Calculated properties

Ag2Ga3Al3 (R32)
functional: hybrid DFT (HSE06)
computed band gap: 0.0 eV

Mg$_{6}$SnAl (P4/mmm, no. 123)
functional: r2SCAN+SOC
cell volume per atom: 21 Å^3/atom